Computed values

## tetragonal SrSnO₃ (I4/mcm)
r2SCAN meta-GGA results
structural energy difference relative to the Imma form: 2.99 meV/atom